Relaxed structures from a DFT study of RuCpEt(CO)2 adsorbed on hydroxylated monoclinic HfO2(-111), with 2.3 terminal OH and 2.3 bridging OH per nm²

They can include metastable forms and reference structures, such as a clean host or a free molecule. Learned potentials proposed many of the starting structures, and made any amorphous part.

A slab (C9H22Hf36O80Ru), relaxed in r2SCAN+rVV10 with the first 45 atoms held:
148
Lattice="11.8704 0 0 -4.9449 11.0328 0 0 0 32" pbc="T T F"
H 5.751 0.775 5.004
H 0.148 4.439 5
H 6.411 8.122 5.001
O 6.536 0.742 5.556
O 0.933 4.409 5.553
O 7.196 8.091 5.554
H 7.313 2.317 5.789
H 1.708 5.995 5.787
H -3.897 9.674 5.787
O 7.827 3.063 6.194
O 2.221 6.74 6.193
O -3.384 10.418 6.194
O 10.59 0.437 6.717
O 4.985 4.115 6.717
O -0.62 7.793 6.717
O 4.18 0.523 6.891
O -1.425 4.201 6.891
O 4.84 7.878 6.891
O 1.743 1.992 7.309
Hf 9.5 2.307 7.263
O 8.008 5.67 7.308
Hf 3.895 5.984 7.263
O 2.403 9.348 7.307
Hf -1.71 9.662 7.263
Hf 6.26 0.164 7.485
O 8.253 0.694 7.528
Hf 3.756 2.563 7.468
Hf 0.655 3.841 7.484
O 2.648 4.372 7.528
Hf -1.849 6.241 7.467
Hf 6.92 7.519 7.484
O -2.957 8.05 7.527
Hf 4.416 9.918 7.467
Hf 0.508 0.409 7.787
Hf 6.774 4.087 7.787
Hf 1.168 7.764 7.787
O 5.817 2.115 8.188
O 0.213 5.793 8.187
O 6.478 9.47 8.187
O -0.555 2.245 8.378
O 5.71 5.923 8.378
O 0.104 9.6 8.378
O 8.502 3.201 8.729
O 2.897 6.879 8.728
O -2.708 10.556 8.728
O 3.7 2.764 9.435
O -1.907 6.443 9.432
O 4.358 10.125 9.437
O 6.618 0.149 9.793
O 1.007 3.826 9.787
O 7.271 7.504 9.787
O 0.203 0.302 9.942
O 6.472 3.975 9.939
O 0.866 7.654 9.938
Hf 5.495 1.976 10.296
Hf -0.114 5.653 10.293
Hf 6.146 9.337 10.303
Hf 5.997 5.955 10.542
Hf 0.394 9.633 10.544
O 4.227 0.414 10.616
Hf -0.271 2.28 10.565
O -1.383 4.091 10.61
O 4.882 7.766 10.615
O 9.626 1.679 10.689
O 4.019 5.357 10.672
O -1.584 9.038 10.672
Hf -2.7 10.852 10.748
Hf 8.516 3.495 10.753
Hf 2.905 7.168 10.751
Hf 8.37 0.11 11
Hf 2.755 3.797 10.982
Hf -2.85 7.478 10.978
O 1.769 1.798 11.351
O 8.035 5.471 11.353
O 2.431 9.144 11.358
O 7.242 1.952 11.515
O 1.625 5.624 11.507
O -3.974 9.311 11.499
O 4.553 3.008 11.842
O -1.051 6.683 11.843
O 5.204 10.345 11.865
O -0.284 2.56 12.598
O 5.983 6.215 12.573
O 0.38 9.882 12.575
O 8.816 3.535 12.936
O 3.192 7.182 12.915
O -2.395 10.877 12.912
O 2.435 3.663 13.08
O -3.184 7.352 13.066
O 3.08 11.002 13.101
Hf 1.47 1.682 13.495
Hf 7.735 5.366 13.502
Hf 2.128 9.024 13.506
O 5.598 1.391 13.731
Hf 7.597 1.931 13.784
Hf 4.498 3.208 13.803
O -0.011 5.073 13.784
Hf 1.983 5.597 13.809
Hf -1.113 6.902 13.802
O 6.258 8.741 13.766
Hf -3.623 9.286 13.794
Hf 5.149 10.555 13.853
O 0.248 0.095 13.961
O 6.51 3.774 14
Hf 5.001 7.139 14.035
O 0.906 7.446 14.019
Hf -0.6 10.825 14.027
Hf -1.266 3.484 14.101
O 9.653 1.561 14.396
O 4.061 5.242 14.422
O -1.542 8.928 14.409
O -2.354 5.388 14.545
O 3.27 1.661 14.572
O 3.902 8.98 14.566
O 0.472 2.685 15.083
O 6.682 6.389 15.105
O 1.078 10.073 15.108
H 0.979 3.435 15.492
H 7.204 7.141 15.49
H 1.594 10.845 15.463
O 7.278 1.37 15.732
O -3.864 8.684 15.733
O 1.728 4.995 15.75
H 2.557 4.941 16.234
H -3.027 8.608 16.201
H 8.085 1.316 16.255
O 5.623 10.471 16.297
O 10.183 3.577 16.559
C 10.275 0.165 17.149
C 10.037 2.714 17.325
H 1.007 0.846 17.549
H 0.88 2.578 17.79
H 2.176 10.816 18.109
C 0.951 1.624 18.314
H 6.908 2.43 18.341
Ru 9.674 1.315 18.449
C 7.616 0.39 18.852
H 1.902 1.618 18.86
C 7.5 1.792 18.98
C -0.206 1.412 19.269
H -0.094 0.469 19.81
C 3.578 10.959 19.862
H -0.253 2.222 20.002
H 3.869 9.934 20.03
C 8.332 2.21 20.071
H 8.451 3.221 20.428
C 8.945 1.052 20.615
H 9.65 1.036 21.431

A slab (C9H22Hf36O80Ru), relaxed in r2SCAN+rVV10 with the first 45 atoms held:
148
Lattice="11.8704 0 0 -4.9449 11.0328 0 0 0 32" pbc="T T F"
H 5.751 0.775 5.004
H 0.148 4.439 5
H 6.411 8.122 5.001
O 6.536 0.742 5.556
O 0.933 4.409 5.553
O 7.196 8.091 5.554
H 7.313 2.317 5.789
H 1.708 5.995 5.787
H -3.897 9.674 5.787
O 7.827 3.063 6.194
O 2.221 6.74 6.193
O -3.384 10.418 6.194
O 10.59 0.437 6.717
O 4.985 4.115 6.717
O -0.62 7.793 6.717
O 4.18 0.523 6.891
O -1.425 4.201 6.891
O 4.84 7.878 6.891
O 1.743 1.992 7.309
Hf 9.5 2.307 7.263
O 8.008 5.67 7.308
Hf 3.895 5.984 7.263
O 2.403 9.348 7.307
Hf -1.71 9.662 7.263
Hf 6.26 0.164 7.485
O 8.253 0.694 7.528
Hf 3.756 2.563 7.468
Hf 0.655 3.841 7.484
O 2.648 4.372 7.528
Hf -1.849 6.241 7.467
Hf 6.92 7.519 7.484
O -2.957 8.05 7.527
Hf 4.416 9.918 7.467
Hf 0.508 0.409 7.787
Hf 6.774 4.087 7.787
Hf 1.168 7.764 7.787
O 5.817 2.115 8.188
O 0.213 5.793 8.187
O 6.478 9.47 8.187
O -0.555 2.245 8.378
O 5.71 5.923 8.378
O 0.104 9.6 8.378
O 8.502 3.201 8.729
O 2.897 6.879 8.728
O -2.708 10.556 8.728
O 3.698 2.772 9.438
O -1.903 6.443 9.434
O 4.358 10.122 9.433
O 6.611 0.149 9.788
O 1.014 3.827 9.793
O 7.273 7.503 9.786
O 0.205 0.297 9.938
O 6.469 3.981 9.942
O 0.867 7.653 9.94
Hf 5.485 1.984 10.305
Hf -0.108 5.653 10.296
Hf 6.15 9.33 10.292
Hf -0.266 2.278 10.541
Hf 0.392 9.633 10.543
O 4.221 0.411 10.613
O -1.378 4.091 10.614
Hf 5.994 5.959 10.564
O 4.881 7.769 10.609
O 9.626 1.682 10.673
Hf 8.511 3.496 10.748
O 4.021 5.358 10.69
O -1.586 9.033 10.674
Hf 2.91 7.172 10.754
Hf -2.7 10.846 10.75
Hf 8.359 0.123 10.98
Hf 2.766 3.789 11.002
Hf -2.849 7.472 10.98
O 8.035 5.475 11.348
O 1.77 1.788 11.356
O 2.431 9.149 11.355
O 7.236 1.957 11.5
O 1.637 5.629 11.517
O -3.982 9.299 11.508
O -1.051 6.679 11.846
O 5.212 10.357 11.845
O 4.544 2.989 11.868
O -0.283 2.531 12.571
O 5.987 6.245 12.595
O 0.381 9.897 12.573
O 8.816 3.525 12.913
O 3.209 7.215 12.938
O -2.413 10.853 12.907
O 8.026 0.002 13.071
O 2.417 3.647 13.101
O -3.166 7.34 13.081
Hf 1.467 1.668 13.503
Hf 7.734 5.362 13.489
Hf 2.13 9.045 13.504
O -0.005 5.071 13.749
O 5.602 1.39 13.777
Hf 7.587 1.937 13.799
Hf 1.996 5.606 13.798
Hf -1.104 6.885 13.808
O 6.258 8.754 13.798
Hf -3.622 9.278 13.797
Hf 5.153 10.582 13.802
Hf 4.484 3.2 13.86
O 0.246 0.09 14.011
Hf -1.255 3.468 14.029
O 6.514 3.779 13.976
O 0.906 7.452 14
Hf -0.605 10.82 14.035
Hf 4.992 7.165 14.099
O 9.668 1.573 14.414
O 4.061 5.237 14.375
O -1.54 8.921 14.42
O 3.239 1.614 14.548
O 3.914 9.069 14.543
O -2.341 5.337 14.587
O 0.417 2.709 15.1
O 6.753 6.386 15.074
O 1.079 10.072 15.105
H 0.938 3.459 15.49
H 7.269 7.139 15.461
H 1.594 10.818 15.501
O 1.71 5.019 15.736
O 7.354 1.38 15.755
O -3.838 8.68 15.758
H 8.203 1.275 16.193
H -2.964 8.655 16.161
O 4.817 3.114 16.3
H 2.51 4.968 16.265
O 4.423 7.158 16.53
H 8.546 4.769 16.986
C 5.229 3.884 17.064
C 4.914 6.385 17.256
H 7.897 7.251 17.727
C 8.124 5.047 17.941
Ru 5.848 5.157 18.224
C 7.787 6.362 18.333
H 3.298 4.476 18.901
H 7.887 3.094 19.018
C 7.763 4.166 19.012
C 4.172 4.722 19.505
C 7.22 6.309 19.647
H 3.56 6.763 19.929
H 4.453 3.814 20.044
C 7.223 4.95 20.062
H 6.881 7.154 20.225
C 3.843 5.853 20.462
H 6.841 4.573 20.999
H 3.001 5.577 21.108
H 4.682 6.103 21.114
